Simulation summary

Within PBE, HfGeS (space group P4/nmm) is found to have a net spin moment of 0.00 μB per atom.

Within r2SCAN+U, V2Rb7F11 (space group Cmmm) is found to have an E_f of -2.93 eV per atom.

Within r2SCAN+U, MnNiLu2O6 (space group R3) is found to have a density ρ of 8.47 g/cm3 and an E_compound − E_competing phases of 67 meV atom⁻¹.

Within PBE+U, elpasolite CeNaCs2F6 (remark: without LO-TO splitting) is found to have a maximum zone-center phonon frequency (no LO-TO splitting) of 434 cm⁻¹.

CdMgI4 (space group R-3m) was studied in HSE06, where its computed VBM–CBM gap equals 3.31 eV.

Within r2SCAN+U, Cs3NiAlO5 (space group Cmcm) is found to have an atomic volume of 22.6 Å^3/atom.

Within HSE06, BiSrK (space group Pnma) is found to have a computed VBM–CBM gap of 1.27 eV.

Mg3LuTlS5 (space group Pmm2) was studied in r2SCAN+rVV10, where its density ρ equals 5.01 g/cm3, its E_compound − E_competing phases equals 41 meV atom⁻¹ and its E_coh equals 4.43 eV per atom.

In2BaSiS6 (space group Cc) was studied in r2SCAN+rVV10, where its E_f equals -1.14 eV per atom.

Within r2SCAN, GdZnPO (space group R-3m) is found to have an atomic volume of 16.8 Å^3/atom.

Within PBE, MnS3 (space group P21/m) is found to have a highest magnetic moment on any atom of 2.54 μB, a magnetisation μ_0M of 0.00 T, an abs(P(E_F)) of 0.0 % and an energy advantage of parallel spin alignment over the best alternative arrangement of -5 meV per magnetic atom.

Within diffusion Monte Carlo on cohesion (with LDA's fixed nodes, against r2SCAN), dolomite CaMg(CO3)2 (space group R-3) is found to have a DMC correction to the cohesive energy of -0.08 eV per atom.